| formula | space group | system | functional | remark | result |
|---|---|---|---|---|---|
| MnFe7 | #225 | - | r2SCAN+rVV10 | - | mean density of states in a window of roughly ±0.2 eV centred on E_F 0.732 states/eV per atom; spin polarisation of the electronic states near the Fermi level -63.72 %; largest local spin magnetic moment μ_spin 3.541 μ_B |
| MoNb2CN2 | #139 | - | GAM | - | V/N 11.0 Å³ per atom |
| Cs2Rb2OIBr | #107 | - | r2SCAN+D3(BJ)-ATM | - | formation energy from the elements -1.70 eV atom⁻¹ |
| Mg2Pt6B | #225 | - | HSE | without LO-TO splitting | highest-frequency Γ mode without LO–TO splitting 620 cm⁻¹ |
| Sr2STe | #166 | - | DD-r2SCANH | - | theoretical lowest direct bandgap 3.664 eV |
| PdPt2Cu | #123 | - | HSE | - | theoretical E_g 0.00 eV |
| RbGeSbBr6 | #149 | +2% [0001] uniaxial strain, lateral dimensions fixed | optB88-vdW | doubtful: it relaxed to a cell whose proportions differ from the given one's by over 8% | strain energy per atom 0.621 meV atom⁻¹; axial stress under uniaxial loading (tensile positive) 0.254 GPa |
| Pt3Ag5 | #166 | - | EAM (force field) | - | bulk modulus K 172 GPa |